HISS gives the ordered Ge$_{0.8}$Si$_{0.2}$ (101) surface (space group I4$_{1}$/amd) (11.8 Å film with H-terminated surfaces) a valence band maximum below the vacuum level of 4.92 eV.
SCAN gives a neutral aluminum-site vacancy (VAl) (9-fold site) in Al$_{6}$PtBa (space group P4/mmm) (32-atom supercell, referenced to the pure elements) (remark: doubtful: it includes the strain energy of another functional's geometry) a formation energy of 2.24 eV.